## Zn₂CdHgS₃Se [Amm2], (100)-plane biaxial strain: +2.25%, cell clamped out of plane
Stillinger-Weber (force field) results
energy relative to the unstrained structure: 11.46 meV atom⁻¹
average in-plane stress (tensile positive): 3.436 GPa

## W₃Mo₃Al₂C₄ [P3̄m1]
PET-OMat-S (machine-learned potential) results
heat of formation: -0.02 eV atom⁻¹

## BaAuSn [P6̄m2]
hybrid DFT (HSE06) results
B0: 41 GPa

## V4WFe [Cmmm]
BEEF-vdW results
average volume per atom: 13.3 A^3/atom

## ZrFe2Si2 [I4/mmm], on the lattice of GdFe2Si2
SevenNet-l3i5 (machine-learned potential) results
remark: without LO-TO splitting
maximum zone-center phonon frequency (no LO-TO splitting): 372 cm⁻¹

## NiPt₅Co₂ [I4/mmm]
hybrid DFT (HSE06) results
heat of formation: -0.43 eV atom⁻¹

## MgCu2Ga [P4/mmm]
DFT (r2SCAN) results
remark: doubtful
lowest zone-center optical phonon frequency (negative if imaginary): 76.67 cm⁻¹

## Zn₄S₂SeTe [Pm], +0.8% uniaxial strain parallel to [100]
DFT (PBEsol) results
energy relative to the unstrained structure: 0.476 meV atom⁻¹
σ (uniaxial, tension positive): 0.869 GPa

## RbAuS [Cmcm], lattice parameters set to CsAuS values
hybrid DFT (HSE06) results
calculated min. direct gap: 2.938 eV

## YHf2N3 [I4/mmm]
PET-MAD-S 1.6 (machine-learned potential) results
Voigt–Reuss–Hill shear modulus: 147.0 GPa
Young's modulus (Voigt–Reuss–Hill average): 354.3 GPa
C11: 381.4 GPa
C12: 154.2 GPa
C13: 69.33 GPa
C33: 451.4 GPa

## PbTi₂SnO₆ [Amm2]
DFT (LDA) results
harmonic average of the effective mass of holes over crystal directions: 0.579 m0

## MoSi2-type Au₂Al, (001) in-plane biaxial strain of -1%
PBEsol+SOC results
D(E) averaged from about 0.2 eV below to about 0.2 eV above EF: 0.235 states/eV per atom
average vF: 11.17 10⁵ m/s
energy relative to the unstrained structure: 1.640 meV atom⁻¹
average in-plane stress (tensile positive): -1.536 GPa

## Sc2In2AlN5 [R3m]
MACE-MPA-0 (machine-learned potential) results
C44: 90.61 GPa
VRH Poisson's ratio: 0.268
polycrystalline longitudinal elastic wave velocity vl: 7.375 km/s
vt (polycrystal): 4.150 km/s
elastic-constant Debye temperature TD: 609.4 K

## AgAlSTe [Cc]
rev-vdW-DF2 results
average volume per atom: 26.0 A^3/atom

## Ga₂AlAsS₃ [Cm]
MS2 results
electron effective mass: 0.19 m0

## TiRhAg₂ [I4/mmm]
DFT (r2SCAN) results
remark: doubtful
lowest zone-center optical phonon frequency (negative if imaginary): 42.85 cm⁻¹

## SnHf₃O₈ [Immm]
DFT (PBEsol) results
remark: without LO-TO splitting
maximum zone-center phonon frequency (no LO-TO splitting): 775 cm⁻¹

## PbHg₄Se₄Te [I4̄m2]
GW (G0W0 from HSE06) results
calculated band gap Eg: 0.48 eV

## BaLaAg₂Zn₂ [P3̄m1]
PET-OMAD-S (machine-learned potential) results
heat of formation: -0.25 eV atom⁻¹

## La₂ZrTaGe₂ [Immm]
optB88-vdW results
D(E) averaged from about 0.2 eV below to about 0.2 eV above EF: 1.011 states/eV per atom

## MgHg₃SeTe₃ [R3m], (0001) in-plane biaxial strain of -1.6%
DFT (r2SCAN) results
lowest zone-center optical phonon frequency (negative if imaginary): 15.41 cm⁻¹

## Sr2Ca2Bi2S [I4/mmm]
DFT (PBEsol) results
B0: 38 GPa

## t-hafnium oxide, (100) in-plane biaxial strain of -1.2%
DFT (r2SCAN) results
⟨ε∞⟩: 4.753
long-wavelength refractive index n∞ averaged over polarisation directions: 2.180
measured: unstrained HfO2 (phase not stated): electronic permittivity 4 (from refractive index squared), refractive index 1.95 (infrared)

## BeHgPb₂As₄ [I4̄2m], lattice parameters set to BeHgSn₂As₄ values
DFT (LDA) results
D(E) averaged from about 0.2 eV below to about 0.2 eV above EF: 0.112 states/eV per atom

## AgNi₂Ga [P4/mmm]
hybrid DFT (HSE06) results
B0: 154 GPa

## Be2Zn2TeS3 [Pm]
SG4 results
frequency of the highest optical mode at Γ in the computed cell: 579.8 cm⁻¹
alloy formation enthalpy from the Pmn21 parent compounds BeZnTe₂ and BeZnS₂: 45.74 meV atom⁻¹

## LiCa₂AgI₆ [R3]
DFT (PBEsol) results
lowest zone-center optical phonon frequency (negative if imaginary): 33.52 cm⁻¹
⟨ε∞⟩: 4.541
long-wavelength refractive index n∞ averaged over polarisation directions: 2.131
optical anisotropy Δn (ne − no): 0.012

## Hf₂VMo₂ [R3̄m], +1.2% uniaxial strain parallel to [112̄0]
DFT (r2SCAN) results
average volume per atom: 17.4 A^3/atom

## Co₂CrSe₄ [P4̄2m]
rVV10 results
remark: without LO-TO splitting
maximum zone-center phonon frequency (no LO-TO splitting): 361 cm⁻¹

## Ba2CoGa [R3m]
DFT (r2SCAN) results
average volume per atom: 35.6 A^3/atom

## Ra₂ZnSO₆ [Fm3̄m]
hybrid DFT (HSE06) results
remark: doubtful
calculated min. direct gap: 1.166 eV

## TiPtSi [P63mc]
AM05 results
heat of formation: -1.00 eV atom⁻¹